Compound, Symmetry, System, Method, Result
FeWCl5, C2/m, -, r2SCAN+U+rVV10, density 4.19 g/cm³
KNbMoO6, P21/m, -, r2SCAN, density 4.33 g/cm³; cohesive energy 5.72 eV/atom
LaYBeO4, P21/c, -, r2SCAN, density 6.12 g/cm³; energy above competing phases 27 meV/atom; cohesive energy 6.84 eV/atom
Th2GeSiF16, Pm, -, r2SCAN+rVV10, density 4.97 g/cm³; energy above competing phases 41 meV/atom; cohesive energy 5.47 eV/atom
Hg3CrSe2F6, P-3m1, -, r2SCAN+U+rVV10, density 6.97 g/cm³; energy above competing phases 82 meV/atom
Na15Li2Te2, I4/mmm, no spin, PBE, density 1.57 g/cm³; cohesive energy 1.57 eV/atom; states at Fermi level 0.36 per eV per atom
NaB2F7, C2, -, PBE, density 1.67 g/cm³; energy above competing phases 5 meV/atom; cohesive energy 5.06 eV/atom
Ba3Ti2O6, I4/mmm, -, r2SCAN, density 5.80 g/cm³; energy above competing phases 48 meV/atom; cohesive energy 6.05 eV/atom; states at Fermi level 0.29 per eV per atom
Na2LiSb, P4/nmm, -, r2SCAN+rVV10, density 3.20 g/cm³; energy above competing phases 15 meV/atom; cohesive energy 2.28 eV/atom
BaSrMnO3(OH), P21, -, r2SCAN+rVV10, density 5.46 g/cm³; cohesive energy 5.16 eV/atom
NaLa2FeO6, P21/c, -, r2SCAN+U, density 6.00 g/cm³; energy above competing phases 6 meV/atom
dilithium tetrafluoroberyllate, Fd-3m, -, r2SCAN, density 2.85 g/cm³; cohesive energy 4.82 eV/atom